DFT results

Q: What does PBEsol give for Sc2Se3 (Immm) (remark: without LO-TO splitting)?
A: The highest-frequency Γ mode without LO–TO splitting is 278 cm^-1.

Q: What does HSE06 give for yttrium indium aluminum sulfide (Y2InAlS6) (R3, no. 146)?
A: The electron band mass is 0.67 m0.